[PW91] NiAs-type BiNi [P63/mmc], (10-10) surface, 10.7 Å film (remark: doubtful: it includes the strain energy of another functional's geometry): γ_surf = 0.7 J/m2
[DFT-LDA] monoclinic Hg4S2SeTe [Cm], (010) facet, d_slab = 8.6 Å (remark: doubtful: it includes the strain energy of another functional's geometry): γ_surf = 0.4 J/m2